Calculated properties

Tl3PmAc2S6 in C2/m by r2SCAN+rVV10 -> electron density of states mass 3.3 m_e, effective density of conduction states at 300 K 1.5e+20 per cm³, distance to the next conduction band 0.06 eV, hole mass 0.41 m_e, hole density of states mass 0.41 m_e, effective density of valence states at 300 K 6.7e+18 per cm³
Na3ThF7 in Cm by r²SCAN -> electron density of states mass 0.75 m_e, effective density of conduction states at 300 K 1.6e+19 per cm³, distance to the next conduction band 1.15 eV, hole mass 12 m_e, hole density of states mass 18 m_e, effective density of valence states at 300 K 1.9e+21 per cm³
CuNpSe₂ in #14 by r²SCAN -> electron density of states mass 0.29 m_e, effective density of conduction states at 300 K 3.8e+18 per cm³, distance to the next conduction band of its spin 0.50 eV, distance to the conduction bottom of the other spin 0.28 eV, hole mass 1.5 m_e, hole density of states mass 1.8 m_e
C₆H₆CrN₄S₂ in #19 by r2SCAN+rVV10 -> electron density of states mass 3.5 m_e, effective density of conduction states at 300 K 1.6e+20 per cm³, distance to the next conduction band of its spin 0.00 eV, hole density of states mass 18 m_e, effective density of valence states at 300 K 2e+21 per cm³, distance to the next valence band of its spin 0.00 eV
Cl₄CsGa in #62 by r2SCAN+rVV10 -> electron density of states mass 0.63 m_e, effective density of conduction states at 300 K 1.3e+19 per cm³, distance to the next conduction band 0.14 eV, hole mass 5.5 m_e, hole density of states mass 10 m_e, effective density of valence states at 300 K 7.9e+20 per cm³
Bi₂CaO₉P₂ in #62 by r²SCAN -> electron density of states mass 3.2 m_e, effective density of conduction states at 300 K 1.4e+20 per cm³, distance to the next conduction band 0.00 eV, hole mass 3.0 m_e, hole density of states mass 4.8 m_e, effective density of valence states at 300 K 2.6e+20 per cm³
KNiO₄P in #148 by r2SCAN+U -> electron density of states mass 28 m_e, effective density of conduction states at 300 K 3.8e+21 per cm³, distance to the next conduction band of its spin 0.00 eV, hole mass 4.5 m_e, hole density of states mass 8.8 m_e, effective density of valence states at 300 K 6.5e+20 per cm³
Cr₂InO₆V in #146 by r2SCAN+U -> electron density of states mass 18 m_e, effective density of conduction states at 300 K 1.9e+21 per cm³, distance to the next conduction band of its spin 0.48 eV, hole density of states mass 35 m_e, effective density of valence states at 300 K 5.3e+21 per cm³, distance to the next valence band of its spin 0.00 eV
CaO₆RuSrY in #7 by r²SCAN -> electron density of states mass 10 m_e, effective density of conduction states at 300 K 8.5e+20 per cm³, distance to the next conduction band of its spin 0.00 eV, hole mass 16 m_e, hole density of states mass 15 m_e, effective density of valence states at 300 K 1.4e+21 per cm³
BaO₉Pu₂Rb₃ in #8 by r²SCAN -> electron density of states mass 6.4 m_e, effective density of conduction states at 300 K 4.1e+20 per cm³, distance to the next conduction band of its spin 0.06 eV, hole mass 25 m_e, hole density of states mass 15 m_e, effective density of valence states at 300 K 1.4e+21 per cm³
Gd₂Ge₂O₇ in #1 by r²SCAN -> electron density of states mass 1.3 m_e, effective density of conduction states at 300 K 3.8e+19 per cm³, distance to the next conduction band of its spin 0.04 eV, distance to the conduction bottom of the other spin 0.01 eV, hole mass 7.4 m_e, hole density of states mass 6.1 m_e
C14H4O6 in P21/c by r2SCAN+rVV10 -> electron density of states mass 3.6 m_e, effective density of conduction states at 300 K 1.7e+20 per cm³, distance to the next conduction band 0.00 eV, hole mass 3.3 m_e, hole density of states mass 5.5 m_e, effective density of valence states at 300 K 3.3e+20 per cm³
BiCeNa₂S₄ in #10 by r²SCAN -> electron density of states mass 0.65 m_e, effective density of conduction states at 300 K 1.3e+19 per cm³, distance to the next conduction band of its spin 0.41 eV, distance to the conduction bottom of the other spin 0.02 eV, hole density of states mass 16 m_e, effective density of valence states at 300 K 1.5e+21 per cm³
ilmenite AgSbO3 in R-3 by r²SCAN -> electron density of states mass 0.26 m_e, effective density of conduction states at 300 K 3.3e+18 per cm³, distance to the next conduction band 4.20 eV, hole mass 2.5 m_e, hole density of states mass 9.6 m_e, effective density of valence states at 300 K 7.4e+20 per cm³
BiHg4Se2Cl5 in P21/c by r2SCAN+rVV10 -> electron density of states mass 0.64 m_e, effective density of conduction states at 300 K 1.3e+19 per cm³, distance to the next conduction band 0.22 eV, hole mass 1.4 m_e, hole density of states mass 2.0 m_e, effective density of valence states at 300 K 7.3e+19 per cm³
LaTiTaO6 in C2 by r²SCAN -> electron density of states mass 10 m_e, effective density of conduction states at 300 K 8e+20 per cm³, distance to the next conduction band 0.00 eV, hole mass 3.9 m_e, hole density of states mass 5.1 m_e, effective density of valence states at 300 K 2.9e+20 per cm³